First-principles data

Formula; Space group; System; experiment; Theory; Remark; Result
AlAs2B2P; No. 44; P = 5 GPa; -; PBEsol; -; "wavenumber of the lowest-lying optical phonon at the Brillouin zone centre (negative if imaginary) 133.7 1/cm; average κ_L at 300 K 104.2 W m⁻¹ K⁻¹; isotopically pure lattice thermal conductivity κ_pure at 300 K, averaged over x, y and z 105.1 W m⁻¹ K⁻¹"
ScCuSe2; C2/m; -; -; r2SCAN; -; "shear modulus (VRH average) 32.22 GPa; isotropic Young's modulus in the Voigt–Reuss–Hill (VRH) scheme 82.35 GPa; polycrystalline Poisson's ratio ν (Hill average) 0.278; polycrystalline longitudinal elastic wave velocity v_l 4.440 km s⁻¹; transverse elastic wave velocity in the polycrystal 2.463 km s⁻¹"
scandium sesquiselenide; No. 62; -; Sc2Se3 (Fddd): band gap = 2.13 eV; r2SCAN+rVV10; -; calculated electronic band gap 0.44 eV
Ba2InOSr; No. 123; -; -; PBEsol; -; volume 30.3 Å³/atom
ScInAlN3; P3m1; -; -; LDA; doubtful; hole effective mass m_h* harmonically averaged over directions 0.689 m0
GaLiS4Zn2; No. 121; -; -; r2SCAN; without LO-TO splitting; top zone-centre optical mode 398 1/cm
germanium ditelluride; No. 164; keeping the PtTe2 lattice; -; HSE06; -; "DOS near E_F (about ±0.2 eV) 0.425 states/eV per atom; mean Fermi velocity ⟨v_F⟩ 12.44 10⁵ m/s"
BaSrZn4; No. 71; -; -; PBEsol; -; ΔE_f -0.17 eV atom⁻¹
Sc2BiS4; C2/m; -; -; r2SCAN+SOC; -; DOS near E_F (about ±0.2 eV) 0.154 states/eV per atom
As6In8PSb; No. 160; -; -; r2SCAN; -; "density 5.451 g/cm^3; ⟨d_NN⟩ 2.640 Å; a-axis length 4.341 Å; length of lattice vector c 85.18 Å; ⟨d_NN⟩ (In site, 4-fold coordination) 2.660 Å"
ScTaO4; I-4m2; -1.5% uniaxial strain along [001]; -; PBEsol; without LO-TO splitting; top zone-centre optical mode 683 1/cm
TaNbRuCu; P2/m; -; -; PBEsol; -; "polycrystalline Poisson's ratio ν (Hill average) 0.362; polycrystalline longitudinal elastic wave velocity v_l 5.128 km s⁻¹; transverse elastic wave velocity in the polycrystal 2.382 km s⁻¹; Debye temperature from elastic wave velocities 323.6 K"
BaZnGeSi2; I-4m2; -; -; PBEsol; -; bulk resistivity × MFP, c direction 73.87 10⁻¹⁶ Ω m²
Cr6S; No. 162; -; -; BLYP; -; ΔE_f 0.35 eV atom⁻¹
Hf2ZrC2; R-3m; -; -; r2SCAN; -; bulk resistivity × MFP, c direction 23.33 10⁻¹⁶ Ω m²
Ga4N6ScY; No. 156; -; -; DD-PBE0; -; calculated electronic band gap 3.13 eV
CuAg3; P-6m2; -; -; MS-PBEl; -; DOS near E_F (about ±0.2 eV) 0.294 states/eV per atom
AlKSi; No. 194; -; -; LDA; -; volume 26.6 Å³/atom
Pb3Sc4O9; R-3; -; -; MACE-MPA-0 (machine-learned potential); -; bulk modulus B 123 GPa
Al6MoTi4W; No. 12; -; -; PET-OMat-S (machine-learned potential); without LO-TO splitting; top zone-centre optical mode 348 1/cm
BeHg3Te4; No. 115; -; -; N12-SX; -; calculated E_g (direct) 0.519 eV
SiSe2; I-42d; -; SiSe2 (phase not stated): formation enthalpy = -177.6 kJ/mol (single crystal, 298.15 K, fluorine combustion calorimetry); r2SCAN; -; ΔE_f -0.51 eV atom⁻¹
TaAu; P4/mmm; -; -; PBEsol+SOC; -; ΔE_f -0.10 eV atom⁻¹
As3Li4PZn4; No. 8; -; -; PBEsol; -; "hole effective mass m_h* harmonically averaged over directions 0.170 m0; shear modulus (VRH average) 39.91 GPa; isotropic Young's modulus in the Voigt–Reuss–Hill (VRH) scheme 99.32 GPa; ω_max(Γ) of the simulation cell 326.0 1/cm; ΔE_mix vs. P63mc LiZnAs and P63mc LiZnP 3.123 meV per atom; polycrystalline Poisson's ratio ν (Hill average) 0.244"